Simulation summary

Ni3P2 [No. 115], +1% [100] uniaxial strain by PBEsol+DMFT → largest persistent d-electron local moment in the paramagnet 0.068 μB, largest instantaneous d-shell moment m_inst 1.020 μB, QP mass enhancement 1.217
CoRhAl6 [No. 160] by PBEsol+DMFT → largest persistent d-electron local moment in the paramagnet 0.760 μB, largest instantaneous d-shell moment m_inst 1.592 μB, QP mass enhancement 1.682
PdNb2S6 [No. 12], +2% [010] uniaxial strain by PBEsol+DMFT → largest persistent d-electron local moment in the paramagnet 0.000 μB, largest instantaneous d-shell moment m_inst 1.642 μB, QP mass enhancement 1.053
CrGe2 [No. 180], in the CrSi2 lattice by PBEsol+DMFT → largest persistent d-electron local moment in the paramagnet 0.000 μB, largest instantaneous d-shell moment m_inst 1.835 μB